r2SCAN meta-GGA predicts that La36W5MoO72 (P-1, #2) has an atomic volume of 16 Å³ per atom. r2SCANh gives LuBi17Sc6O36 (P1, #1) an atomic volume of 16 Å³ per atom. DFT (PBEsol) gives VMoC (P3m1, #156) an atomic volume of 11 Å³ per atom. r2SCAN meta-GGA gives Ti4ON (Cmmm, #65) an atomic volume of 12 Å³ per atom.